Ca5Bi3 (P63/mcm, no. 193) by LDA → density of electronic states g(E) within roughly 0.4 eV on either side of the Fermi level 0.321 states/eV per atom
TaMo3Se8 (Pmm2), Cl substituting for Se (site 3 of 4), 1 in 16 by rev-vdW-DF2 → density of electronic states g(E) within roughly 0.4 eV on either side of the Fermi level 0.391 states/eV per atom
Ti10Al3Sb3 (P-62m, no. 189), tin dopant on an antimony site, 1 in 6 by PBEsol → density of electronic states g(E) within roughly 0.4 eV on either side of the Fermi level 0.873 states/eV per atom
Ba3Fe2InO9 (P-3m1, no. 164) by AM05 → density of electronic states g(E) within roughly 0.4 eV on either side of the Fermi level 0.235 states/eV per atom, degree of spin polarisation around EF 0.33 %, maximum spin magnetic moment on a single atom 2.774 μB